DFT results

Task: estimate the SOGGA result for Pt5Y4Ca [P4/mmm, No. 123].
Answer: DOS near EF (about ±0.2 eV) 0.483 states/eV per atom

Q: What does r²SCAN give for Ir2HfY (1 1 0) [P4/mmm, No. 123] (4.5-Å-thick slab)?
A: The DOS near EF (about ±0.2 eV) is 0.552 states/eV per atom.

Q: What does HSE06 give for the (010) surface of TiTaW2 [Imm2] (6.8 Å film)?
A: The DOS near EF (about ±0.2 eV) is 0.640 states/eV per atom.

Q: What does r²SCAN+rVV10 give for UB12 (0 0 1) [Fm-3m, No. 225] (11.1-Å-thick slab)?
A: The DOS near EF (about ±0.2 eV) is 0.339 states/eV per atom.

Task: estimate the BEEF-vdW result for Hf2PtGe2 [C2/m].
Answer: DOS near EF (about ±0.2 eV) 0.420 states/eV per atom

Task: estimate the HSE06 result for the (110) surface of AgCu2 [I4/mmm] (3.8 Å film).
Answer: DOS near EF (about ±0.2 eV) 0.202 states/eV per atom

Task: estimate the r²SCAN+D3(BJ) result for AuMgSb (1 1 0) [F-43m, No. 216] (6.8-Å-thick slab).
Answer: DOS near EF (about ±0.2 eV) 0.274 states/eV per atom

Q: What does HSEsol give for Ta2TiGe2 [P4/mbm, No. 127]?
A: The DOS near EF (about ±0.2 eV) is 0.229 states/eV per atom.

Task: estimate the PBEsol result for Zn3Cu2Rh2 (0001) [R-3m, No. 166] (6.0-Å-thick slab).
Answer: DOS near EF (about ±0.2 eV) 0.733 states/eV per atom

Task: estimate the HSE12s result for the (11-20) surface of RhPt3 [R-3m] (8.2 Å film).
Answer: DOS near EF (about ±0.2 eV) 1.072 states/eV per atom

Q: What does PBEsol give for NiHf2C (1 1 0) [Cmcm, No. 63] (9.8-Å-thick slab)?
A: The DOS near EF (about ±0.2 eV) is 0.613 states/eV per atom.

Q: What does optB88-vdW give for Mo2WNb (1 0 0) [Immm, No. 71] (11.1-Å-thick slab)?
A: The DOS near EF (about ±0.2 eV) is 0.916 states/eV per atom.

Q: What does PBEsol give for a (100) surface slab of RhHfSi (t ≈ 13 Å, outermost Hf atoms replaced with Nb)?
A: The DOS near EF (about ±0.2 eV) is 0.645 states/eV per atom, the spin polarisation in the vicinity of the Fermi level is 5.11 % and the max. atomic spin moment ms is 0.348 μ_B.

Q: What does r²SCAN give for Sn2Al3RhSc3 (10-10) [P-62m, No. 189] (18.0-Å-thick slab)?
A: The DOS near EF (about ±0.2 eV) is 0.377 states/eV per atom.

Q: What does HSE06 give for Pd4Pt4Fe (1 1 0) [I4/mmm, No. 139] (5.8-Å-thick slab)?
A: The DOS near EF (about ±0.2 eV) is 0.512 states/eV per atom, the spin polarisation in the vicinity of the Fermi level is -36.30 % and the max. atomic spin moment ms is 3.823 μ_B.

Q: What does vdW-DF2 give for Ni2PdCo3 (1 0 1) [P4/mmm, No. 123] (4.9-Å-thick slab)?
A: The DOS near EF (about ±0.2 eV) is 1.218 states/eV per atom, the spin polarisation in the vicinity of the Fermi level is -76.97 % and the max. atomic spin moment ms is 1.891 μ_B.

Q: What does PBEsol give for C40 NbSi2 (0001) (8.8-Å-thick slab)?
A: The DOS near EF (about ±0.2 eV) is 0.766 states/eV per atom.

Q: What does r²SCAN give for ordered LaAs0.5Sb0.5 [P4/mmm, No. 123]?
A: The DOS near EF (about ±0.2 eV) is 0.052 states/eV per atom.

Q: What does r²SCAN+D3(BJ) give for MgZnGa [P-6m2]?
A: The DOS near EF (about ±0.2 eV) is 0.283 states/eV per atom and the Fermi-surface average of vF is 12.19 10⁵ m/s.

Task: estimate the r²SCAN result for a (0001) film of Ca2Mg4Zn (about 15 Å thick (on the ordered crystal's own axes), with Cd for the outermost Mg).
Answer: DOS near EF (about ±0.2 eV) 0.653 states/eV per atom

Q: What does PBEsol give for the (110) surface of HfPd4Zn5 [P4/mmm] (6.5 Å film) (remark: doubtful)?
A: The DOS near EF (about ±0.2 eV) is 0.411 states/eV per atom.

Q: What does r²SCAN+SOC give for Rh3Si [I4/mcm]?
A: The DOS near EF (about ±0.2 eV) is 0.813 states/eV per atom.

Q: What does PBEsol give for Nb2HfSi2 (1 0 0) [P4/mbm, No. 127] (6.8-Å-thick slab)?
A: The DOS near EF (about ±0.2 eV) is 1.051 states/eV per atom.

Task: estimate the vdW-DF3-opt1 result for a (100) film of Au3CuIn (about 8 Å thick (on the ordered crystal's own axes)).
Answer: DOS near EF (about ±0.2 eV) 0.358 states/eV per atom